{"formula": "B2 rhodium aluminide", "sg": "Pm-3m, #221", "xc": "LDA", "DOS near EF (about ±0.4 eV) [states/eV per atom]": 0.324}